Computed values

LiGeSeS (space group P-1)
functional: HSE06 hybrid DFT
E$_f$: -0.76 eV per atom

Hg2Mo3I7Br (space group P-1)
functional: r2SCAN+rVV10
E$_f$: -0.40 eV per atom

Mg$_{17}$YCa (space group R3m)
functional: r2SCAN meta-GGA
average volume per atom: 24.4 Å³ per atom

N$_3$H$_{12}$NaSn$_4$F$_{12}$ (space group P1)
functional: HSEsol
average volume per atom: 12.0 Å³ per atom

BeSiP$_2$ (space group Pna2$_1$)
functional: HSE06 with spin-orbit coupling
theoretical E$_{gap}$: 1.85 eV

LaRu2Si2 (space group I4/mmm)
functional: r2SCAN meta-GGA
bulk modulus K: 126 GPa

(0001) Mo$_2$V$_5$Pd$_2$N$_6$ surface (space group P3m1)
functional: r2SCAN meta-GGA
r2SCAN energy change on adsorption of H$_2$ without dissociation: -0.16 eV

ordered K$_2$Hg$_{0.75}$Cd$_{0.25}$Te (space group Pm-3m)
functional: r2SCAN+rVV10
average volume per atom: 34.5 Å³ per atom

CsSc2S3 (space group P-3m1), (01-12) surface
functional: DFT (PBEsol)
γ$_{surf}$: 0.39 J/m2

ordered Cd$_{0.5}$Zn$_{0.5}$Se$_{0.5}$S$_{0.5}$ (space group Pmn2$_1$)
functional: r2SCAN meta-GGA
net magnetization: 0.00 μ_B/atom

Y$_4$Ca$_5$Ge$_{10}$ (space group Amm2)
functional: r2SCAN meta-GGA
net magnetization: 0.00 μ_B/atom

PbHfO4 (space group P21212)
functional: r2SCAN meta-GGA
bulk modulus K: 139 GPa

Mo$_3$Yb$_2$O$_{12}$ (space group P-42$_1$m)
functional: r2SCAN meta-GGA
bulk modulus K: 69 GPa

strontium metatantalate (SrTa$_2$O$_6$) (space group P4$_2$/mnm)
functional: r2SCAN meta-GGA
net magnetization: 0.00 μ_B/atom

Au$_2$Ti$_3$B$_4$ (space group P-3m1)
functional: r2SCAN meta-GGA
energy relative to competing phases: 76 meV/atom
density of states at the Fermi energy: 0.34 per eV per atom

PaDyO$_4$ (space group I4$_1$/a), ion: H, by: interstitial, directions: 3
functional: a search for hops corrected in HSE06 (with a learned potential, which alone relaxed some or all structures)
remark: here with no correction for the supercell's size
HSE06 hydrogen interstitial migration energy for three-dimensional diffusion: 0.36 eV

Al$_{16}$Ag$_{15}$Se$_{24}$S$_8$Br (space group P1)
functional: r2SCANh
theoretical E$_{gap}$: 2.51 eV

Sc$_2$KOTe$_2$ (space group P4/mmm)
functional: DFT (PBEsol)
modulus of rigidity (G): 23 GPa
Young's modulus E: 59 GPa

AgCu2TaSe4 (space group P-42m)
functional: r2SCAN meta-GGA
calculated density: 6.09 g/cm³
energy relative to competing phases: -7 meV/atom
cohesive energy per atom: 4.16 eV per atom

TaTi$_2$ScZn$_2$O$_{10}$ (space group Pbcm)
functional: r2SCANh
calculated density: 5.29 g/cm³
energy relative to competing phases: 41 meV/atom

LaYMgTeSe3 (space group Pnma)
functional: r2SCAN meta-GGA
bulk modulus K: 39 GPa

ordered Sn$_{0.1}$Si$_{0.9}$ (space group P2/c)
functional: HSE06 hybrid DFT
theoretical minimum direct band gap: 1.16 eV
theoretical E$_g$ (with SOC): 1.01 eV

Li16La7Co8InH64 (space group P-3m1)
functional: r2SCAN meta-GGA
theoretical E$_{gap}$: 1.56 eV

(131) Al$_3$CuPN$_5$ surface (space group C222$_1$)
functional: r2SCAN meta-GGA
remark: may be polar
γ$_{surf}$: 2.64 J/m2